First-principles data

Crystal, Symmetry, Method, Bulk modulus B [GPa]
K2NaTlF6, No. 225, DFT (r2SCAN), 44
NiSiS, P213, DFT-PBE, 126
YAu2, No. 191, DFT (r2SCAN), 100
CoNiH2, No. 123, DFT (r2SCAN), 192